Computed values

* GaAl2PAs2 (P3m1), -0.75% uniaxial strain along [0001]: DFT (PBE) ⟨ε⊥⟩ 0.145 %
* lanthanum scandium aluminum oxide La2ScAlO6 (P4/mmm, tetragonal): HSE06 hybrid DFT calculated bandgap 4.33 eV